Task: estimate the optB88-vdW//rev-vdW-DF2 result for SiF2N(CH3)2 adsorbed on Si-terminated tetragonal MoSi2(112) (remark: the same calculation in rev-vdW-DF2 missed its lab check).
Answer: formation energy relative to CH4(g), NH3(g), SiH4(g), HF(g) and H2(g) -2.88 eV

Q: What does HSE06 give for one added water molecule (whole or as two hydroxyls) in amorphous Ga-Zn oxide (Ga:Zn = 1:1) (at a site beside a void where it rests at charge 0 as two hydroxyls, with O bonded to Zn at 1.93 Å, Zn at 2.00 Å, Zn at 2.10 Å, and O bonded to Zn at 1.90 Å, Fermi level at the conduction band minimum, against water vapour) (remark: a learned potential made the glass; not checked against measurements, and a related check on crystals missed; without dispersion; one site in one model)?
A: The E_form, charge state 0 is -0.47 eV.

Task: estimate the HISS result for interstitial fluorine in amorphous indium gallium zinc oxide (In:Ga:Zn = 2:1:3) (fluoride when the charge is -1, F bridging Zn, Zn and In at 1.95, 1.96 and 2.60 Å respectively, Fermi level at the CB minimum, μ_F taken from ½F2) (remark: a learned potential made the glass; not checked against measurements; one site in one model).
Answer: E_form, charge state -1 -3.65 eV

Task: estimate the r2SCAN+rVV10//rev-vdW-DF2 result for RuO(dmpd) adsorbed on Ru(10-11) (dmpd: 2,4-dimethylpentadienyl) (remark: the same calculation in rev-vdW-DF2 missed its lab check).
Answer: reaction energy to form it from solid ruthenium and gaseous CH4, H2O and H2 4.79 eV

Task: estimate the DD-PBE0 result for F_i in amorphous InGaZnO4 with a low mass density of 5.53 g/cm³ (at a site where it rests at charge -1 as a fluoride ion, with F bonded to Zn at 1.99 Å, In at 2.22 Å, Zn at 2.25 Å, In at 2.52 Å, Fermi level at the conduction band minimum, against ½F2) (remark: a learned potential made the glass; not checked against measurements; one site in one model).
Answer: E_form, charge state -1 -3.86 eV

Task: estimate the RPBE//rev-vdW-DF2 result for CH2CH2I on Mo(110) (remark: the same calculation in rev-vdW-DF2 missed its lab check; some starts fell apart, so it may be short-lived).
Answer: formation energy w.r.t. CH4(g) + HI(g) + H2(g) 1.88 eV

Task: estimate the RPBE//rev-vdW-DF2 result for IrO on Ir(111) (remark: the same calculation in rev-vdW-DF2 missed its lab check).
Answer: formation energy relative to Ir(s), H2O(g) and H2(g) 1.26 eV

Task: estimate the optB88-vdW//rev-vdW-DF2 result for atomic Rh adsorbed on Rh(111) precovered with 7.9 O per nm² (1.01 nm² cell) (remark: the same calculation in rev-vdW-DF2 missed its lab check on clean surfaces; the layer rearranges into a higher form than its reference, and a lower one may exist; the search may have missed a lower arrangement of the layer).
Answer: formation energy with solid elemental Rh as reference 1.58 eV and adsorption energy relative to that on the clean surface (positive = destabilized) 0.11 eV

Q: What does r2SCAN+rVV10//rev-vdW-DF2 give for an adsorbed H atom on the Si-terminated CoSi2(111) surface precovered with 6.3 CH2CHCH2/nm² (1.12 nm² surface supercell) (remark: the same calculation in rev-vdW-DF2 missed its lab check on clean surfaces; the surface itself rearranges; the search may have missed a lower arrangement of the layer)?
A: The formation energy w.r.t. H2 gas is -0.34 eV and the adsorption energy relative to that on the clean surface (positive = destabilized) is 0.16 eV.

Q: What does optB88-vdW//rev-vdW-DF2 give for atomic N adsorbed on Ru/Si-terminated CsCl-type RuSi(110) (remark: the same calculation in rev-vdW-DF2 missed its lab check)?
A: The E_form using NH3 gas and H2 gas as references is 0.68 eV.

Q: What does r2SCAN+rVV10//rev-vdW-DF2 give for NH adsorbate on Al3Ti(110), Al-terminated (remark: the same calculation in rev-vdW-DF2 missed its lab check)?
A: The E_form using NH3 gas and H2 gas as references is -1.08 eV.

Q: What does r²SCAN give for (N2)_i in amorphous In–Ga–Zn–O (In:Ga:Zn = 1:1:4) (next to a void, where at charge 0 it settles as molecular N2, both N atoms lacking metal bonds, Fermi level at the bottom of the conduction band, N2 gas as the reference state) (remark: a learned potential made the glass; not checked against measurements; without dispersion; one site in one model)?
A: The E_form, charge state 0 is 0.82 eV.